| Crystal | Space group | Functional | Remark | Formation energy [eV/atom] |
|---|---|---|---|---|
| rhombohedral Al2NP | #160 | r²SCAN+SOC | - | -0.81 |
| orthorhombic Ga3AlAsSb3 | #25 | DFT-r2SCAN | - | -0.30 |
| Rb4Se3S | P3m1 | DFT-PBEsol | - | -0.91 |
| monoclinic Co8AgPd | #12 | DFT-r2SCAN | - | 0.12 |
| monoclinic NbRh | #11 | SCAN+rVV10 | doubtful: it includes the strain energy of another functional's geometry | -0.51 |
| Hf2Au3Rh | P4mm | AM05 | doubtful: it includes the strain energy of another functional's geometry | -0.69 |
| tetragonal Pb2SrHf2O7 | #139 | rev-vdW-DF2 | doubtful: it includes the strain energy of another functional's geometry | -2.84 |
| tetragonal Ca2AuMg | #123 | DFT-r2SCAN | - | -0.38 |
| KGaO2 | Pna21 | DFT-PBEsol | - | -1.88 |
| monoclinic Zr2TeSe6 | #12 | MACE-MPA-0 (machine-learned potential) | - | -0.89 |
| cubic Cd3PbS4 | #221 | BLYP | - | -0.46 |
| monoclinic MgZn3S3Se | #8 | DFT-PBEsol | - | -0.92 |